Computed values

compound & functional & bulk modulus K [GPa] \\
\hline
hexagonal perovskite barium nickelate & r²SCAN+U & 99 \\